- BaGa4O7 (space group C2/c): r2SCAN VB1–VB2 splitting 0.59 eV
- Ca$_2$(CN$_2$)Cl$_2$ (space group C2/m): r2SCAN VB1–VB2 splitting 0.02 eV
- C$_{13}$H$_{13}$NOSe (space group P$\bar{1}$): r2SCAN+rVV10 VB1–VB2 splitting 0.07 eV
- C8H20N4P2S2 (space group P21/c): r2SCAN+rVV10 VB1–VB2 splitting 0.00 eV
- Sr$_2$(OH)$_2$IBr (space group Cm): r2SCAN VB1–VB2 splitting 0.27 eV
- K$_2$HgGeCl$_6$ (space group R3): r2SCAN+rVV10 VB1–VB2 splitting 1.55 eV
- ScAlO$_3$ (space group P2$_1$/m): r2SCAN VB1–VB2 splitting 0.00 eV
- Tl$_2$PrPmS$_4$ (space group P2/m): r2SCAN+rVV10 VB1–VB2 splitting 0.61 eV